Calculated properties

a-In–Ga–Zn–O with cation ratio In:Ga:Zn = 4:1:1, O atom (bonded to 3 In and 1 Zn; 3.33 Å from the defect) at an O vacancy holding one H (charge -1; as H on metal; the missing O was bonded to 2 In and 1 Ga; nearest metals In at 1.7 Å, In at 1.8 Å, In at 2.1 Å, In at 3.0 Å and In at 3.6 Å) | LAK on r2SCAN geometries (remark: such values missed their lab check; a learned potential made the glass; it may ionize in a larger cell; metals trap two of the electrons, and in HSE06 such forms are almost never as stable as charge +1) | oxygen-17 quadrupolar coupling C_Q 2.75 MHz
amorphous InGaZnO4 of low density (5.24 g/cm³), O atom (bonded to 2 In and 2 Zn; 3.57 Å from the defect) at an O vacancy holding one H (charge -1; as H on metal; the missing O was bonded to 2 In, 1 Ga and 1 Zn; nearest metals Zn at 1.8 Å, Ga at 1.9 Å, In at 2.0 Å, In at 2.6 Å and In at 3.8 Å) | LAK on r2SCAN geometries (remark: such values missed their lab check; a learned potential made the glass; it may ionize in a larger cell; metals trap two of the electrons, and in HSE06 such forms are almost never as stable as charge +1) | oxygen-17 quadrupolar coupling C_Q 0.97 MHz
the aqueous cleavage of the Si-Si bond of SiH-Si across the dimer of a nine-atom cage cut from Si(100) and capped with H (a cluster model of silicon) by water, 3 further explicit waters, in pure water, direct path with no adduct | r2SCAN-D4/SMD//B3LYP-D4 (remark: this method missed its lab check) | overall free-energy barrier ΔG‡ (25 °C, largest climb from the reactants or any earlier minimum) 91.8 kJ/mol | decadic logarithm of the Eyring–Polanyi rate per bond in s⁻¹ at 25 °C in neat water -3.3
initially bare monoclinic ZrO2(-111), after adsorbing 3.0 HF per nm², 1.33 nm² cell | HSE06//r2SCAN+rVV10 (remark: a rebuilt layer, which a real surface needn't reach) | highest occupied energy level of the slab with respect to vacuum -7.21 eV | CBM of the slab vs. vacuum -2.03 eV
gaseous InMe2(nBu), name: butyldimethylindium | ωB97M-V without VV10//ωB97X-D3(BJ) | total dipole moment 0.29 D
AlAs, migration of the P interstitial, path: the lowest for long-range travel, charge -1 | PBEsol (remark: not checked against measurements) | migration energy barrier 0.88 eV | activation volume for migration (positive when the barrier increases with pressure) -0.9 Å3 | minimum ∂E_m/∂ε_biax over orientations, (001) plane, tensile strain positive -39 meV/% | biaxial strain sensitivity of the activation energy for migration, (001) plane, tension positive, signed maximum over orientations 90 meV/% | lowest (signed) strain coefficient of the migration energy among orientations, under uniaxial tension along [110] -67 meV/% | highest change in migration barrier per unit tensile strain over all orientations, uniaxial stress along [110] 84 meV/%
TaN in P-6m2, free-standing 1.78 nm thick (10-10) film, 14 atomic layers, unlike faces with the top one Ta-terminated, 300 K, current along [0001] | r2SCAN (remark: not checked against measurements) | ballistic conductance per unit width for a Fermi level shift of -0.2 eV 9.20 G₀/nm | ballistic conductance per unit width for a Fermi level shift of -0.1 eV 8.42 G₀/nm | ballistic conductance per unit width for a Fermi level shift of +0.1 eV 5.23 G₀/nm | ballistic conductance per unit width for a Fermi level shift of +0.2 eV 4.11 G₀/nm
Cp adsorbed on Al/Ni-terminated NiAl(110) precovered with 3.7 I per nm², 1.64 nm² cell | RPBE//rev-vdW-DF2 (remark: the same calculation in rev-vdW-DF2 missed its lab check on clean surfaces; the clean surface's cell may differ in width) | E_ads − E_ads(clean surface), positive if weaker 0.04 eV
Si in Fd-3m, intrinsic stacking fault on (111), with 10×10²⁰ free holes per cm³ | HSE06 on r2SCAN geometries (remark: not checked against measurements) | fault energy per unit area 40.0 mJ/m²
an O vacancy near the interface of amorphous HfO2 on amorphous InGaZnO4, 6.5 Å into the amorphous InGaZnO4 from interface 2, at a site bonded to 1 Ga + 1 In + 1 Zn | TASK (remark: one site in one model; a nearby site is lower; a lower state of another sort isn't counted; a lower structure may be missing; the same calculation in HSE06 missed its lab check) | thermodynamic charge-state transition energy (+2/0) measured from the valence band top of amorphous InGaZnO4 1.14 eV
MoH2(EtCp) adsorbed on Mo(110) | rev-vdW-DF2 | shortest Mo_ads–Mo_surf distance 2.49 Å | shortest H-Mo distance (adsorbate H, surface Mo) 1.97 Å | max. C-C bond length (adsorbate) 1.53 Å | longest Mo–C bond in the adsorbed species 2.42 Å | d_Mo–H of the adsorbed species 1.90 Å
bare β-Si3N4(0001), surface N atom (bonded to 2 Si, and to Al of the adsorbate; 0.4 Å below the adsorbate-free surface's top heavy atom; one of 3 alike) beside reacted AlMe2Cl (split into Al (on N), 2 × CH3 (on Si) and Cl (on Si)), coverage 0.67 per nm² | r2SCAN+rVV10 (remark: the surface is metastable, as it has a lower form; other products may be lower) | smallest bond length d(N–Si) 1.73 Å | length of the longest nitrogen–silicon bond 1.74 Å | N–Al bond length to the adsorbate 1.87 Å